Calculated properties

formula, system, functional, remark, binding energy (positive if bound) relative to interstitial H 7.1 Å into the Si (Fermi level at the CBM of Si) [eV]
regular Si-Si bond with added H near the interface of SiO2 on Si(001), 0.2 Å into the a-SiO₂ from interface 2, r2SCAN, one site in one model; the passivant doesn't stay bonded at the defect; not checked against measurements, 0.59